Simulation summary

r²SCAN's bands with HSE06's correction to the gap (with spin-orbit coupling) gives orthorhombic RbCuTe in Pmma, No. 51 a calculated band gap with spin-orbit coupling, negative for an overlap of 1.93 eV.